DD-r2SCAN predicts that the carbon interstitial in m-hafnia (net magnetization 1 μB (q = +1), 0 μB (q = 0)) has a mass-weighted atomic displacement between the relaxed +1 and 0 charge states of 2.62 amu^½ Å and a maximum atomic displacement between charge states +1 and 0 of 0.27 Å. DFT-HSE06 predicts that a carbon antisite on the silicon site paired with the hydrogen interstitial in 4H-silicon carbide (Si(k) site, total magnetization 1 μ_B (q = 0) and 0 μ_B (q = -1)) has a mass-weighted atomic displacement between the relaxed 0 and -1 charge states of 1.06 amu^½ Å and a maximum atomic displacement between charge states 0 and -1 of 0.35 Å. HISS gives silicon-site mercury in quartz (silica) in P3221 (total magnetic moment 0 μB for q = 0 and 1 μB for q = -1, metastable configuration at q = 0) a mass-weighted atomic displacement between the relaxed 0 and -1 charge states of 10.82 amu^½ Å and a maximum atomic displacement between charge states 0 and -1 of 0.61 Å. DFT-HSE06 gives Te on Si's site in diamond cubic Si in Fd-3m (net spin 1 μB at charge +1 and 0 μB at charge 0) a mass-weighted atomic displacement between the relaxed +1 and 0 charge states of 0.31 amu^½ Å and a maximum atomic displacement between charge states +1 and 0 of 0.02 Å.